{"compound": "CsNaBi", "space_group": "#139", "method": "r²SCAN", "E_form [eV/atom]": -0.48}